DFT results

Q: What does GGA-PBE give for GaB₃As₃Sb [Pmm2, orthorhombic]?
A: The calculated widest gap in the density of states around EF is 0.456 eV and the calculated energy separation between the highest filled and lowest empty states is 0.456 eV.

Task: estimate the PW91 result for rock-salt ScSe [Fm-3m] (remark: doubtful: it includes the strain energy of another functional's geometry).
Answer: ΔEf -1.61 eV per atom

Task: estimate the HSE result for a slab model of the (11-20) surface of ordered Sc₀.₅Al₀.₅N (about 9 Å thick ({110} on the underlying cubic axes)).
Answer: calculated Eg^dir 2.507 eV

Q: What does GGA-PBEsol give for a (11-20)-oriented surface of ordered AlP₀.₄As₀.₆ [R3m, rhombohedral] (7.9 Å film)?
A: The conduction band minimum below the vacuum level is 4.41 eV.

Q: What does WC give for Li2MnFeAs2O8 [Pmc21] (remark: not the ground state; doubtful: it includes the strain energy of another functional's geometry)?
A: The mixing enthalpy with respect to Pnma LiMnAsO₄ and Pnma LiFeAsO₄ is 3.156 meV per atom.

Task: estimate the HSE06@PBE result for a (110)-oriented surface of tetragonal silver gallium sulfide (8.0 Å film).
Answer: ionisation energy 6.78 eV

Task: estimate the GGA-PBE result for Ta₃B₂ [P4/mbm, tetragonal].
Answer: ΔEf -0.67 eV per atom

Task: estimate the PET-OMAD-S (machine-learned potential) result for Ge substituting for Si in Ag2ZnSiO4 [Pc] (1 in 4).
Answer: ΔE_sub 3.35 eV